First-principles data

PBE+U run on AgZnCoF6 in P-31c finished: volume = 12.8 A^3/atom
GFN1-xTB (tight binding) run on In4Ga3AlN8 in Pm, -1% biaxial strain in the (001) plane finished: volume = 14.7 A^3/atom
PET-OMat-S (machine-learned potential) run on RbGeBrI2 in #8, +1.2% uniaxial strain parallel to [001] finished: volume = 44.5 A^3/atom
PBE run on Mg4AuBi2Sb3 in #6 finished: volume = 30.9 A^3/atom